{"formula": "LuGa7Al8As8P8", "sg": "P1", "xc": "r2SCANh", "calculated Eg [eV]": 2.28}
{"formula": "strontium scandium oxide Sr3Sc4O9", "sg": "R3", "xc": "GLLB-SC", "calculated Eg,dir − Eg (GLLB-SC) [eV]": 0.01}
{"formula": "Al", "sg": "Fm-3m", "xc": "DFT-r2SCAN", "compression modulus [GPa]": 93, "expt.": "bulk modulus = 75 GPa (293 K)"}
{"formula": "Pb4GeTe5", "sg": "R-3m", "xc": "optB86b-vdW", "V/N [Å³/atom]": 32.8}
{"formula": "Zr-Pd-Zn compound ZrPd6Zn", "sg": "P4/mmm", "xc": "DFT-r2SCAN", "V/N [Å³/atom]": 15.3}
{"formula": "scandium iridium oxide Sc3IrO", "sg": "Cmcm", "case": "(132)-oriented surface", "xc": "DFT-r2SCAN", "γ_surf [J m⁻²]": 1.41}
{"formula": "Ge4S9", "sg": "Pca21", "xc": "r2SCAN+rVV10", "compression modulus [GPa]": 13}
{"formula": "P4S4(12-1)", "sg": "P21/c", "xc": "r2SCAN+rVV10", "γ_surf [J m⁻²]": 0.17}